- Hacac adsorbed on Ni/Si-terminated NiSi(111), Hacac: acetylacetone (enol): r2SCAN+rVV10//rev-vdW-DF2 (remark: the same calculation in rev-vdW-DF2 missed its lab check) adsorption energy (negative if bound) -2.15 eV, formation energy (against CH4(g), H2O(g) and H2(g)) 3.87 eV
- Ir(CH2CHCH2)(CO)3 adsorbate on IrSi(011) with Si termination, indexed with axes b < a < c: r2SCAN+rVV10//rev-vdW-DF2 (remark: the same calculation in rev-vdW-DF2 missed its lab check) adsorption energy (negative if bound) -3.53 eV, formation energy (against Ir(s), CH4(g), H2O(g) and H2(g)) 7.36 eV